Simulation summary

## ordered BeSe0.5S0.5 (I-42d, no. 122)
DFT-HSE06 results
calculated bandgap energy: 3.67 eV